Compound; Space group; System; Functional; Remark; Conductance in the ballistic limit (Fermi energy shifted by -0.2 eV) [G₀]; Conductance in the ballistic limit (Fermi energy shifted by -0.1 eV) [G₀]; Conductance in the ballistic limit (Fermi energy shifted by +0.1 eV) [G₀]; Conductance in the ballistic limit (Fermi energy shifted by +0.2 eV) [G₀]
HfN; Fm-3m; free-standing 0.43 nm diameter [110] nanowire, 4 atoms/cell, cell formula Hf₂N₂, 300 K, I ∥ wire axis; PBEsol on rescaled r2SCAN geometries; "not checked against measurements; another spin state competes"; 0.466; 0.0128; 0.0121; 0.370